aqueous equilibrium [TiO(OH)4]²⁻ + Cl⁻ + H⁺ ⇌ [TiO2Cl(OH)]²⁻ + 2 H2O by ωB97M-V/C-PCM//B3LYP-D4 with no outer waters and a literature proton hydration energy (remark: not checked against measurements, and ωB97M-V/SMD's mean absolute error on binding constants is 8.1 log units) -> log10 equilibrium constant (25 °C) 5.4
reaction of [VO2(H2O)4]⁺ with HF in water to give [VOF(OH)(H2O)3]⁺ and H2O by ωB97M-V/C-PCM//B3LYP-D4 with no outer waters (remark: not checked against measurements, and ωB97M-V/SMD's mean absolute error on binding constants is 8.1 log units) -> log10 equilibrium constant (25 °C) 4.5